Simulation summary

Task: estimate the DFT-HSE06 result for a neutral Al-on-Sr antisite (Al_Sr) in SrAlSiN3 (space group P21) (relative to the pure elements, supercell of 48 atoms) (remark: doubtful: it includes the strain energy of another functional's geometry).
Answer: defect formation energy 2.30 eV

Task: estimate the DFT-PBEsol result for a neutral Zr-on-Sr antisite (Zr_Sr) in Sr2Ag2ZrS5 (space group C2/m) (relative to the pure elements, supercell of 30 atoms).
Answer: defect formation energy 1.83 eV

Task: estimate the rev-vdW-DF2 result for a neutral vacancy on the W sublattice (V_W) (next to 2 Mo and 6 W) in W8Mo (space group I4/mmm) (27-atom cell, W-rich growth conditions) (remark: doubtful: it includes the strain energy of another functional's geometry).
Answer: defect formation energy 3.54 eV

Q: What does PET-OMat-S (machine-learned potential) give for a neutral vacancy on the Pd sublattice (V_Pd) (site 4 of 5) in Mn3Pd12Sb (space group P4/mmm) (relative to the pure elements, supercell of 32 atoms)?
A: The defect formation energy is 1.44 eV.

Task: estimate the DFT-HSE06 result for a neutral Se-on-Si antisite (Se_Si) in Na2BaSiSe4 (space group I-42m) (relative to the pure elements, supercell of 32 atoms) (remark: doubtful: it includes the strain energy of another functional's geometry).
Answer: defect formation energy 3.63 eV

Task: estimate the DFT-PBEsol result for a neutral Al vacancy (site 2 of 2) in ScAl2Si (space group I-4m2) (36-atom cell, from the pure elements) (remark: doubtful).
Answer: defect formation energy 2.08 eV

Task: estimate the DFT-r2SCAN result for a neutral vacancy on the Cs sublattice (v_Cs) in CsVSe3 (space group C2221) (relative to the pure elements, supercell of 40 atoms).
Answer: defect formation energy 3.61 eV

Task: estimate the r²SCAN+SOC result for a neutral vacancy on the P sublattice (V_P) (site 2 of 6) in Ga3Al4P6Sb (space group R3m) (relative to the pure elements, supercell of 42 atoms) (remark: doubtful: it includes the strain energy of another functional's geometry).
Answer: defect formation energy 4.44 eV

Task: estimate the r²SCAN+SOC result for neutral interstitial B (B_i) in Zr5Rh2Pt (space group Fmmm) (relative to the pure elements, supercell of 32 atoms) (remark: doubtful: it includes the strain energy of another functional's geometry).
Answer: defect formation energy -0.21 eV

Task: estimate the MACE-MPA-0 (machine-learned potential) result for a neutral As vacancy (next to 2 Nb and 4 Ta) in TaNbAs2 (space group Imm2) (under -2.4% of biaxial strain in the (001) plane ({001} on the underlying tetragonal axes), 36-atom cell, from the pure elements).
Answer: defect formation energy 3.19 eV

Q: What does WC give for a neutral Hg-on-Zn antisite (Hg_Zn) in CdHgZn2S4 (space group P-42m) (relative to the pure elements, supercell of 32 atoms) (remark: doubtful: it includes the strain energy of another functional's geometry)?
A: The defect formation energy is 1.01 eV.

Q: What does PET-OMat-S (machine-learned potential) give for a neutral native Be interstitial (Be_i) in BeZn5S3Se3 (space group Cm) (relative to the pure elements, supercell of 36 atoms)?
A: The defect formation energy is 2.86 eV.

Q: What does PET-MAD-S 1.6+D3(BJ) (machine-learned potential) give for neutral interstitial Li (Li_i) in CdZn2S2Te (space group P3m1) (relative to the pure elements, supercell of 24 atoms)?
A: The defect formation energy is -0.48 eV.

Q: What does PBEsol+D3(BJ) give for a neutral Zn-on-Li antisite in RbLiZnSe2 (space group I-4m2) (25-atom cell, from the pure elements) (remark: doubtful: it includes the strain energy of another functional's geometry)?
A: The defect formation energy is 3.08 eV.

Task: estimate the AM05 result for a neutral O vacancy in LiO (space group P42/mnm) (32-atom cell, Li-rich) (remark: doubtful: it includes the strain energy of another functional's geometry).
Answer: defect formation energy -2.17 eV

Task: estimate the DFT-PBEsol result for a neutral vacancy on the Zn sublattice (V_Zn) in ZrZn3 (space group P63/mmc) (24-atom cell, Zn-rich growth conditions).
Answer: defect formation energy 1.63 eV

Task: estimate the DFT-r2SCAN result for a neutral C interstitial in HfZr12Zn3 (space group P4/mmm) (32-atom cell, from the pure elements).
Answer: defect formation energy -1.57 eV

Q: What does DFT (LDA) give for a neutral Y-on-Al antisite (Y_Al) (next to 5 Al, 2 Y and 3 Zn) in Y3Zn4Al7 (space group P-1) (relative to the pure elements, supercell of 28 atoms) (remark: doubtful: it includes the strain energy of another functional's geometry)?
A: The defect formation energy is 0.97 eV.

Task: estimate the DFT (LDA) result for a neutral O vacancy in Na2SO3 (space group P-3) (36-atom cell, from the pure elements) (remark: doubtful: it includes the strain energy of another functional's geometry).
Answer: defect formation energy 4.32 eV

Q: What does MS-PBEl give for a neutral S-on-Se antisite in Pb7S5Se2 (space group I4/mmm) (28-atom cell, from the pure elements) (remark: doubtful: it includes the strain energy of another functional's geometry)?
A: The defect formation energy is 0.05 eV.

Q: What does DFT-HSE06 give for a neutral native As interstitial (As_i) in Ga2AlN2As (space group Pm) (relative to the pure elements, supercell of 24 atoms) (remark: doubtful: it includes the strain energy of another functional's geometry)?
A: The defect formation energy is 5.18 eV.

Task: estimate the DFT-r2SCAN result for a neutral vacancy on the Sc sublattice (V_Sc) in ScRh4Ga3 (space group R-3m) (relative to the pure elements, supercell of 32 atoms).
Answer: defect formation energy 2.80 eV

Task: estimate the r²SCAN+D4 result for a neutral vacancy on the Cu sublattice (V_Cu) in infinite-layer barium cuprate (relative to the pure elements, supercell of 32 atoms).
Answer: defect formation energy 1.38 eV

Task: estimate the GAM result for neutral interstitial Cu (Cu_i) in In3GaTe2Se2 (space group Pm) (relative to the pure elements, supercell of 32 atoms) (remark: doubtful: it includes the strain energy of another functional's geometry).
Answer: defect formation energy 1.51 eV

Q: What does optB88-vdW give for a neutral Au-on-Ru antisite (Au_Ru) in RuAuZn2 (space group P4/mmm) (relative to the pure elements, supercell of 32 atoms) (remark: doubtful: it includes the strain energy of another functional's geometry)?
A: The defect formation energy is 0.04 eV.

Task: estimate the r²SCAN+D3(BJ)-ATM result for a neutral vacancy on the As sublattice (V_As) (site 1 of 2) in ordered InAs0.8Sb0.2 (space group Cm) (relative to the pure elements, supercell of 30 atoms).
Answer: defect formation energy 2.85 eV

Task: estimate the DFT-HSE06 result for a neutral vacancy on the N sublattice (V_N) in silver nitrate (space group R-3c) (relative to the pure elements, supercell of 30 atoms).
Answer: defect formation energy 2.57 eV

Task: estimate the WC result for a neutral Sn-on-Ge antisite (Sn_Ge) (site 1 of 4) in ordered Sn0.125Ge0.875 (space group P-4m2) (32-atom cell, Sn-rich growth conditions) (remark: doubtful: it includes the strain energy of another functional's geometry).
Answer: defect formation energy 0.17 eV

Q: What does DFT-r2SCAN give for a neutral Si-on-Ge antisite (site 4 of 4) in SnSiGe2 (space group P3m1) (32-atom cell, from the pure elements)?
A: The defect formation energy is 0.09 eV.

Q: What does DFT-PBEsol give for a neutral Al-on-As antisite (Al_As) in Al4PAs2Sb (space group Amm2) (relative to the pure elements, supercell of 32 atoms)?
A: The defect formation energy is 2.90 eV.

Task: estimate the DFT-HSE06 result for a neutral Mg vacancy (10-fold site) in Ba2Mg17 (space group R-3m) (38-atom cell, Ba-rich) (remark: doubtful: it includes the strain energy of another functional's geometry).
Answer: defect formation energy 0.92 eV

Q: What does r²SCAN+SOC give for a neutral vacancy on the Ti sublattice (V_Ti) (next to 4 Mo and 10 Ti) in Ti4Mo (space group P-1) (30-atom cell, Ti-rich growth conditions) (remark: doubtful: it includes the strain energy of another functional's geometry)?
A: The defect formation energy is 0.70 eV.